r2SCAN+rVV10 predicts that orthorhombic IrLa₄Te₃ in Cmmm has a CIE L* of 62, a CIE 1976 a* coordinate of -5, a b* coordinate in CIELAB colour space of -6 and a C* value in CIELAB color space of 8.

r2SCAN predicts that SrMgZnAl2 in Imm2 has a CIE L* of 82, a CIE 1976 a* coordinate of -1, a b* coordinate in CIELAB colour space of 6 and a C* value in CIELAB color space of 6.